| Compound | Space group | Functional | Volume [Å³ per atom] |
|---|---|---|---|
| H8N2ClF | F-43m | DFT-PBEsol | 8 |